DFT-r2SCAN run on weberite-type La3NbO7 (Pnma) finished: G-modulus = 61 GPa, elastic modulus = 154 GPa